Calculated properties

PBE0 run on GeO6Sr2Zr in No. 225 finished: theoretical band gap = 6.74 eV
r2SCAN run on MgN4Ti2Zr in No. 123 finished: bulk modulus = 255 GPa